Calculated properties

Compound; Case; Theory; Remark; d(C–H) [angstrom]; Carbon–carbon bond length [angstrom]; Vertical offset Δz from the highest non-H atom of the pre-adsorption surface [angstrom]
a-SiO2 (4.1 OH/nm²); "C atom (in C8H20HfN2; bonded to 3 H and C; one of 4 alike) of the adsorbed product of the step O-H* + O-Hf(NEt2)3* → (O)2Hf(NEt2)2* + HNEt2 (earlier: Hf(NEt2)4 binds at O-H and loses NEt2 as HNEt2), coverage 0.69 per nm²"; r²SCAN+rVV10; "one small patch, and a learned potential made the glass; the surface is metastable, as it has a lower form; the product may have lower forms"; 1.09; 1.52; -0.6